compound & symmetry & case & theory & remark & result \\
\hline
α-quartz SiO$_{2}$ & - & substitutional niobium impurity at the silicon site (Nb$_{Si}$), total magnetic moment 1 μB for q = 0 and 2 μB for q = -1 & DFT-HSE06 & - & configuration coordinate displacement ΔQ for the 0/-1 transition 2.86 amu^½ Å; maximum displacement of any atom between the q = 0 and q = -1 geometries 0.27 angstrom \\
InGaZnO$_{4}$ & #10 & substitutional rhenium impurity at the gallium site (Re$_{Ga}$), ordered cations, spin moment of 1 μB in the +3 charge state and 2 μB in the +2 charge state & DFT-HSE06 & - & configuration coordinate displacement ΔQ for the +3/+2 transition 2.13 amu^½ Å; maximum displacement of any atom between the q = +3 and q = +2 geometries 0.08 angstrom \\
zinc-blende ZnSe & F-43m & Ni on Zn's site, net spin 2 μB at charge 0 and 1 μB at charge -1 & DD-r2SCAN & - & configuration coordinate displacement ΔQ for the 0/-1 transition 2.28 amu^½ Å; maximum displacement of any atom between the q = 0 and q = -1 geometries 0.10 angstrom \\
sinoite (Si$_{2}$N$_{2}$O) & - & nitrogen monovacancy (V$_{N}$), total magnetic moment 0 μB for q = -1 and 1 μB for q = -2 & DFT-r2SCAN & - & configuration coordinate displacement ΔQ for the -1/-2 transition 1.52 amu^½ Å; maximum displacement of any atom between the q = -1 and q = -2 geometries 0.12 angstrom \\
4H-SiC & - & substitutional chlorine impurity at the carbon site (Cl$_{C}$), C(h) site, total magnetization 1 μ_B (q = 0) and 0 μ_B (q = -1) & HISS & - & configuration coordinate displacement ΔQ for the 0/-1 transition 1.04 amu^½ Å; maximum displacement of any atom between the q = 0 and q = -1 geometries 0.13 angstrom \\
H_i near the a-HfO$_{2}$/1L-WSe$_{2}$ interface & - & 0.3 Å into the monolayer WSe2 from interface 1, bonded to 1 O at charge +1, bonded to 1 Hf at charge -1 & HSE06+D3(BJ) & one site in one model; one charge is only metastable; its depth differs with its charge; this method missed its lab check; includes rebonding & configuration coordinate displacement ΔQ for the +1/0 transition 12.8 amu^½ Å \\
monoclinic ZrO2 & P21/c & Rh on Zr's site, net spin 1 μB at charge -2 and 0 μB at charge -3 & HISS & one charge is never the lowest (negative U) & configuration coordinate displacement ΔQ for the -2/-3 transition 2.39 amu^½ Å; maximum displacement of any atom between the q = -2 and q = -3 geometries 0.18 angstrom \\
monoclinic HfO$_{2}$ & #14 & substitutional aluminum impurity at the hafnium site next to interstitial hydrogen (Al$_{Hf}$–H$_{i}$), spin magnetic moments of 1 and 0 μB in charge states -1 and -2, respectively, metastable in charge state -2 & DD-r2SCAN & one charge is never the lowest (negative U); depends on the cell's size & configuration coordinate displacement ΔQ for the -1/-2 transition 2.47 amu^½ Å; maximum displacement of any atom between the q = -1 and q = -2 geometries 0.13 angstrom \\
an O vacancy near the interface of SiO2 on GaN(1-100) & - & 4.3 Å into the amorphous SiO2 from interface 2, at a site bonded to 2 Si & DFT-HSE06 & one site in one model; not converged with the cell's size; this method missed its lab check; includes rebonding & configuration coordinate displacement ΔQ for the +2/0 transition 15.8 amu^½ Å \\
β-Si$_{3}$N$_{4}$ & #176 & substitutional arsenic impurity at the nitrogen site (As$_{N}$), 3-fold Si-coordinated N site, mean distance 1.73 Å, total magnetic moment 0 μB for q = +2 and 1 μB for q = +1 & DFT-r2SCAN & one charge is never the lowest (negative U) & configuration coordinate displacement ΔQ for the +2/+1 transition 4.14 amu^½ Å; maximum displacement of any atom between the q = +2 and q = +1 geometries 0.43 angstrom \\
diamond-cubic Ge & Fd-3m & N on Ge's site, net spin 1 μB at charge 0 and 0 μB at charge -1, in a metastable form at charge 0 & DFT-r2SCAN & - & configuration coordinate displacement ΔQ for the 0/-1 transition 3.48 amu^½ Å; maximum displacement of any atom between the q = 0 and q = -1 geometries 0.49 angstrom \\
wurtzite GaN & - & nitrogen antisite on the gallium site (N$_{Ga}$), total magnetic moment 1 μB for q = +1 and 0 μB for q = 0 & DD-r2SCAN & - & configuration coordinate displacement ΔQ for the +1/0 transition 2.06 amu^½ Å; maximum displacement of any atom between the q = +1 and q = 0 geometries 0.32 angstrom \\
diamond cubic Si & #227 & gallium–vacancy pair (Ga$_{Si}$–V$_{Si}$), total magnetic moment 0 μB for q = +1 and 1 μB for q = 0 & DD-r2SCAN & - & configuration coordinate displacement ΔQ for the +1/0 transition 2.73 amu^½ Å; maximum displacement of any atom between the q = +1 and q = 0 geometries 0.27 angstrom \\
zinc-blende SiGe & F-43m & Rh on Si's site, an ordered alloy, net spin 1 μB at charge 0 and 0 μB at charge -1 & DFT-HSE06 & the same atoms are lower as another defect & configuration coordinate displacement ΔQ for the 0/-1 transition 3.29 amu^½ Å; maximum displacement of any atom between the q = 0 and q = -1 geometries 0.17 angstrom \\
interstitial H near the interface of amorphous HfO2 on amorphous SiO2 & - & 0.4 Å into the amorphous SiO2 from interface 2, bonded to 1 O at charge +1, bonded to 1 Si at charge -1 & DFT-HSE06 & one site in one model; not converged with the cell's size; its depth differs with its charge; this method missed its lab check; includes rebonding & configuration coordinate displacement ΔQ for the +1/-1 transition 12.2 amu^½ Å \\
beta-Ga$_{2}$O$_{3}$ & - & substitutional mercury impurity at the gallium site (Hg$_{Ga}$), 6-fold O-coordinated Ga site, mean distance 2.00 Å, total magnetic moment 2 μB for q = +1 and 1 μB for q = 0 & HISS & - & configuration coordinate displacement ΔQ for the +1/0 transition 2.13 amu^½ Å; maximum displacement of any atom between the q = +1 and q = 0 geometries 0.20 angstrom \\